Calculated properties

* SSeTl (P2₁/c): r2SCAN+D3(BJ) (remark: doubtful: the cell's symmetry or starting geometry may have kept it from a lower structure) calculated E_gap 0.71 eV
* As₃Ga₆InN₄ (R3m): HSE12s calculated E_gap 0.00 eV